DFT results

formula; case; theory; remark; energy of the 0/-2 charge transition level above the valence-band maximum of silicon [eV]; energy of the -1/-2 charge transition level above the valence-band maximum of silicon [eV]
vacant Si site near the SiO₂/Si(001) interface (structural model 3); depth 0.5 Å in Si (interface 1), site coordinated by 4 Si; TASK; "one site in one model; one charge is only metastable; includes a wider rearrangement of the stack; its rebonding leaves an atom further out short of a bond; the same calculation in HSE06 missed its lab check"; 1.79; 1.68